Simulation summary

compound, space group, system, method, remark, result
the product complex of the gas-phase ligand exchange Zr(CH3)Cl3 + Al(CH3)3 → Zr(CH3)2Cl2 + Al(CH3)2Cl, -, singlet, ωB97M-V//ωB97X-D3(BJ), not checked against measurements, enthalpy relative to the separated reactants at 298 K -62.6 kJ mol⁻¹
interstitial F in amorphous In-Ga-Zn oxide (In:Ga:Zn = 1:1:4), -, mean over sites, HSE06 (relaxed in HSE06) + transition-state theory with r2SCAN prefactors, a learned potential made the glass; not checked against measurements; a lower hop is often missed; one hop doesn't show how mobile it is, "log10 of the F jump frequency per second via the lowest-barrier path, q = -1, at 100 °C 1.8; log10 of the F jump frequency per second via the lowest-barrier path, q = -1, at 250 °C 4.9; log10 of the F jump frequency per second via the lowest-barrier path, q = -1, at 400 °C 6.6"
"hydroxylated monoclinic HfO2(001), with 7.6 bridging OH per nm²", -, "reaction O-H* + O-AlMe2* → (O)2AlMe* + CH4 (later ligand exchange; following O-H* + AlMe3 → O-AlMe2* + CH4; the grafted Al is bonded to two O and one OH of the surface), 1.06 nm² cell", HSE06-D3(BJ)//r2SCAN+rVV10, not checked against measurements, best-site reaction energy to the separated products -0.85 eV
"mixed NH2/NH3-terminated AlN(0001), 3:1 NH2:NH3 over the top Al atoms", -, "one impact of a neutral 50 eV Ar atom, incident along the normal, on a line that passes 0.88 Å from H 0.5 Å above the top and 0.77 Å from H 0.3 Å above the top, slab at 0 K", r2SCAN molecular dynamics, "not checked against measurements; a longer run might end differently; one trajectory, not a mean", "count of broken slab bonds among the remaining atoms after relaxation 3; number of new bonds in the slab between the atoms that remain, after relaxing 8"
(V_N + H) near the interface of GaN(1-100) with overlying SiO2, -, at a depth of 0.5 Å in the GaN from interface 1, HISS, one site in one model; includes a wider rearrangement of the stack; its depth differs with its charge; not checked against measurements, "E_bind of H (isolated-atom reference, positive = stable against loss of the atom), same charge +2 with and without the atom 3.36 eV; E_bind of H (isolated-atom reference, positive = stable against loss of the atom), same charge +1 with and without the atom 2.29 eV"
the gas-phase dissociation VHEt3 → VEt3 + H, -, -, PBE0-D3(BJ)//ωB97X-D3(BJ), not checked against measurements, bond dissociation energy at 0 K 2.06 eV
tetragonal hafnium silicate, I4_1/amd, "La–Y complex (La_{Hf}–Y_{Hf}), ground-state configuration in each charge state", DD-r2SCAN, the supercell may bias an open shell's anisotropy; not checked against measurements, "lowest principal elastic dipole moment at charge +1 and EF = Ev (positive sign: defect expands the lattice) 40.3 eV; intermediate principal double-force moment of the defect (elastic dipole, positive = expansive), charge +1, Fermi level at the top of the valence band 42.6 eV; largest eigenvalue of the defect force-dipole tensor at charge +1, with the Fermi level at the valence band edge (positive when the defect expands the lattice) 50.5 eV"
arsenic vacancy (V_As) in the vicinity of the HfO2/GaAs(110) interface, -, "3.1 Å into the GaAs from interface 1, the upper (110) face of GaAs against HfO2, site bonded to 4 Ga", HISS, one site in one model; the defect moves or rebonds away from this site; the same calculation in HSE06 missed its lab check, "Et − Ev (+1/-1), GaAs 0.86 eV"
SiHCl3 adsorbed on amorphous Al2O3 with 7.2 F per nm², -, "not dissociated, surface concentration 0.90E14 cm-2", r2SCAN+rVV10, "one small patch, and a learned potential made the glass; the surface is metastable, as it has a lower form; at best metastable, as a reacted form is lower in r2SCAN+rVV10", net atoms-in-molecules (Bader) charge on the adsorbate 0.04 e; shift in the local vacuum level above the surface upon adsorption -0.53 eV
the gas-phase abstraction Cu(Me-amd) + Cl → Cu(CH3NC(CH2)NCH3) + HCl, -, "Me-amd: N,N'-dimethylacetamidinate", ωB97M-V//ωB97X-D3(BJ), this method missed its lab check on transition metals' reaction enthalpies, ΔHr(T = 298 K) -26.6 kJ mol⁻¹; reaction free energy ΔG at 100 °C and 1 bar -33.0 kJ mol⁻¹; reaction free energy ΔG at 200 °C and 1 bar -35.2 kJ mol⁻¹; reaction free energy ΔG at 300 °C and 1 bar -37.5 kJ mol⁻¹; reaction free energy ΔG at 400 °C and 1 bar -39.9 kJ mol⁻¹
the reaction IrF6* → IrF5* + F* on Ir(211) precovered with 3.7 Al per nm², -, 1.09 nm² cell, r2SCAN+rVV10//rev-vdW-DF2, the same calculation in rev-vdW-DF2 missed its lab check on clean surfaces' barriers; the surface itself rearranges, TS energy vs. gas-phase reactant -6.18 eV
cubic GaAl3P4, P-43m, "substitutional Gd on the Ga site (Gd_{Ga}), ordered alloy, under the most favorable growth conditions for the defect, Δμ_Gd = -2.64 eV and Δμ_Ga = 0 eV relative to the elemental phases", r2SCAN with HSE06 band edges, not converged with the cell's size; the defect may not keep this charge in a larger cell; the guest's 4f shell is frozen; not checked against measurements, formation energy E_f of the defect with charge +1 for a Fermi level at the top of the valence band 2.69 eV
pristine Mo(110), -, "surface Mo atom (bonded to 10 Mo, and to 3 C of the adsorbate; level with the adsorbate-free surface's top heavy atom) beside intact adsorbed RuCp2, adsorbate coverage of 0.89 per nm²", PBEsol ΔSCF on r2SCAN+rVV10 geometries, "its lab check passed, but had no case like this; partly dissociated, with a bond stretched by over 18%", "Mo 3d5/2 BE (vs. EF, one-point calibration to experiment) 227.69 eV; Mo 3d5/2 relative binding energy (substrate line set to zero) -0.20 eV"
S occupying a subsurface interstitial site under ferromagnetic Ni(100), -, "1.8 S/nm², most stable site at a depth of 2.15–4.3 Å", rev-vdW-DF2, a host atom moved far off its site, S height above the topmost atoms of the clean surface -2.38 Å; S–Ni nearest-neighbour distance 2.05 Å; net charge on sulfur (Bader partitioning) -0.49 e; ΔM_slab -2.2 μB
amorphous gallium zinc oxide with an atomic Ga:Zn ratio of 2:1, -, "O atom (bonded to 2 Ga and 1 Zn at 1.84 to 2.10 Å) (the higher in coupling of 2 such), defect-free quenched configuration #6", r2SCAN with semicore states, such values missed their lab check; a learned potential made the glass, NQCC C_Q for ¹⁷O 4.41 MHz
4H-silicon carbide, P6_3mc, "substitutional Cl on the C site adjacent to substitutional vanadium on the Si site, 4H polytype, charge +1, spin 3/2, on the quasi-cubic site of C and the quasi-cubic site of Si, about Cs symmetry, nucleus: Si with 3 C at 1.83 to 1.84 Å, 1 Cl at 2.55 Å and 2 Si at 2.61 to 2.63 Å, 4.05 Å from the atom with the most spin", HSE06, -, net unpaired spin inside the atomic Voronoi polyhedron 0.356 electrons; net s-electron spin within the atom's projector augmented-wave sphere 0.016 electrons; p-orbital spin population in the atom's PAW sphere 0.154 electrons; atomic d spin population ρd (PAW sphere) 0.011 electrons
CaF2, Fm-3m, "vacancy of Ca next to interstitial F, in its lowest form at each charge", HSE06, the supercell may bias an open shell's anisotropy; not checked against measurements, "ΔEf (q = 0) at a hydrostatic volume change ΔV/V0 = -1.5% 97 meV; ΔEf (q = 0) at a hydrostatic volume change ΔV/V0 = +1.5% -106 meV; ΔEf at -2% biaxial strain in the (001) plane, lowest-energy defect orientation, q = 0 101 meV; ΔEf at +2% biaxial strain in the (001) plane, lowest-energy defect orientation, q = 0 -334 meV; change in defect formation energy at -1% strain under uniaxial stress along [110] for charge state 0, most favorable orientation -1 meV; change in defect formation energy at +1% strain under uniaxial stress along [110] for charge state 0, most favorable orientation -54 meV"
wurtzite-structure ZnS with 8.33% of its cation sites occupied by Ca, -, "zero pressure, one Zn44Ca4S48 SQS, single-domain state", r2SCAN, not checked against measurements, elastic constant C11 113 GPa; elastic constant C12 58 GPa; elastic constant C13 48 GPa; elastic constant C33 113 GPa; elastic constant C44 26 GPa
"Si-Si bond breaking in Si(OH)F-Si by H2O with H3PO4 assistance, edge site, ten-atom Si cage with H termination, (100)-face cluster model, aqueous", -, "3 added explicit waters, c(etchant) = 1 mol/L, along the associative path", r2SCAN-D4/SMD//B3LYP-D4, this method missed its lab check; the change with temperature is unreliable, "log₁₀(k_TST/s⁻¹) per bond (80 °C, [etchant] = 1 M) -0.7; log₁₀(k_TST/s⁻¹) per bond (160 °C, [etchant] = 1 M) -0.2"
gaseous GaMe3(AsH3), -, name: (arsine)trimethylgallium, binary-encounter-Bethe (BEB) theory on G0W0 levels//ωB97X-D3(BJ), not checked against measurements, E(σ_max) for electron-impact ionization 68 eV
amorphous HfOF2, -, "top Hf atom (originally bonded to 6 F) carrying 2 H (the surface has 2 F fewer), in-plane supercell area: 1.39 nm2", r2SCAN+rVV10, one site of one small amorphous model, Bader charge q of the hafnium atom 2.73 e; total ligand charge from Bader analysis -1.15 e; outward shift of the Hf atom -0.22 Å; shortest hafnium–surface bond length 2.03 Å; number of remaining Hf–surface bonds 3
reaction Hf(cyclo[CCHCHCHCH])(CH3)2(Cp)* → Hf(CH3)2(Cp)* + cyclo[CCHCHCHCH]* on Hf/N-terminated HfN(100), -, -, r2SCAN+rVV10//rev-vdW-DF2, this method puts whole depositions too far uphill, "reaction energy relative to isolated adsorbed species, without coadsorbate interactions 0.31 eV"
gas-phase dissociative ionization e⁻ + AsCl2(OiPr) → AsCl(OiPr)⁺ + Cl + 2 e⁻, -, -, CCSD(T)//ωB97X-D3(BJ), not checked against measurements, thermochemical threshold at 0 K 10.87 eV
a-HfAl2O5, -, "one Ne atom, at one cell's bottleneck, in a ring of 2 Al, 2 Hf and 4 O atoms, centred 1.65 Å from the nearest atom of the undisturbed glass, closest contact Ne to Al 2.11 Å", rev-vdW-DF2 on r2SCAN+rVV10 geometries, not checked against measurements; a learned potential made the glass; bonds of the glass change, "ETS − E_gas for permeation (TS: highest point of the easiest path through the glass, gas: free-gas reference state) 2.95 eV; diffusion barrier (highest point on the lowest-barrier path through the glass, relative to the lowest-energy site) 2.24 eV"
HfF4(100), -, "ligand transfer F* + Ga(CH3)3 → CH3* + GaF(CH3)2, which hands CH3 to a top Hf atom (originally bonded to 6 F), 1.52 nm² cell", rev-vdW-DF2//r2SCAN+rVV10, not checked against measurements, "reactant adsorption energy before reaction (negative means binding) -0.76 eV; energy of reaction between the separated reactants and the separated products 0.94 eV; reaction energy before product desorption, relative to the separated reactants -0.77 eV; energy of the desorbed gaseous product relative to its adsorbed state 1.71 eV"
a free-standing (011) film of 8 cation layers cut from polar orthorhombic (Pca21) Hf0.5Zr0.5O2, -, "polar axis c, Hf and Zr in alternate planes, at -1.5% biaxial strain, bare", r2SCAN+rVV10, not checked against measurements; includes the effect of the field from its faces' net charge; it may have no barrier to the lower form; only metastable, "(E_slab − N·E_bulk)/(2A), with E_bulk at the same strain as the slab 2.101 J/m2; excess energy over the strain-free bulk monoclinic polymorph (P21/c) 653.4 meV per cation; excess energy over the most stable geometry identified for the same slab 131 meV per cation"
Bi interstitial in a-Ti35Al15N50, -, "relaxation started from the biggest holes in the network, averaged over sites", PBEsol on r2SCAN geometries, not checked against measurements; a learned potential made the glass; the glass settled further at some sites, solution energy relative to bulk Bi 1.60 eV
amorphous phase of In-Ga-Zn-O with 2:1:3 cation stoichiometry, -, "11 non-hydroxyl O atoms (those within 4 Å of the defect) at interstitial H (charge -1; as a hydroxyl; nearest metals Zn at 2.3 Å, Zn at 2.4 Å, Zn at 2.5 Å, Zn at 2.6 Å and In at 2.8 Å)", r2SCAN, "not checked against measurements; a learned potential made the glass; metals trap two of the electrons, and in HSE06 such forms are almost never as stable as charge +1; includes a lasting rearrangement of the glass; without the cell's charged background, about 0.2 eV higher per unit of positive charge", average initial-state O 1s BE shift vs. the same atoms in the defect-free cell -0.07 eV
baddeleyite (zirconia), -, "Ta–O complex (Ta_{Zr}–O_{i}), charge 0, spin 1/2, about C1 symmetry, nucleus: Zr with 7 O at 2.06 to 2.30 Å, 3.12 Å from the atom with the most spin", r2SCAN on HSE06 geometries, this charge is never the stable one; the isotropic part lacks core polarization; in a test radical the isotropic part was over 25% off the all-electron value, ⁹¹Zr dipolar hyperfine term T (A∥ = a_iso + 2T) 0.22 MHz
product complex of the gas-phase silylation Ti(N(CH3)2)2Cl2 + Si2H6 → Ti(N(CH3)2)(SiH3)Cl2 + SiH3N(CH3)2, -, calculated as a singlet, ωB97X-D3(BJ), -, "S − ΣS(free reactants) at 298 K, 1 bar -177.3 J/(mol K); q_Hirshfeld (first reactant fragment) 0.03 e"
amorphous indium zinc oxide with an atomic In:Zn ratio of 2:1, -, "In atom (bonded to 6 O; 3.86 Å from the defect) at interstitial H (charge -1; as a hydroxyl; nearest metals Zn at 2.5 Å, Zn at 2.6 Å, In at 2.7 Å, In at 2.8 Å and In at 2.9 Å)", LAK on r2SCAN geometries, "such values missed their lab check, which had only other elements; a learned potential made the glass; metals trap two of the electrons, and in HSE06 such forms are almost never as stable as charge +1; includes a lasting rearrangement of the glass", ¹¹⁵In quadrupolar coupling constant C_Q -195 MHz
"bare Si(100), with buckled dimers (p(2×2))", -, "N atom (in C6H18N3Ti; bonded to 2 C and Ti; one of 2 alike) of the adsorbed product of the step Ti(NMe2)4 → Ti(NMe2)3* + NMe2*, coverage 0.85 per nm²", HSE06 ΔSCF on r2SCAN+rVV10 geometries, "its lab check passed, but had no case like this; the product may have lower forms", "N 1s BE (vs. E_vac of the adsorbate-free surface, one-point calibration to experiment) 403.49 eV"